Simulation summary

Calculations on the gas-phase reaction AlH(CH3)2 → Al(CH3) + CH4 with ωB97M-V//PBE0-D3(BJ) (remark: this method missed its lab check on main-group barriers) yield an enthalpy barrier at 298 K for one step of 313.5 kJ/mol.
With r2SCAN on r2SCAN+rVV10 geometries, we obtain for a free-standing (111) film of 5 cation layers cut from non-polar orthorhombic (Pbcn) ZrO2 (indexed on a 5.0 × 5.6 × 5.2 Å cell, in-plane lattice relaxed, with areas as cut, bare) (remark: not checked against measurements) a relative energy of the parent bulk polymorph, referenced to bulk monoclinic P21/c of 125.9 meV per cation.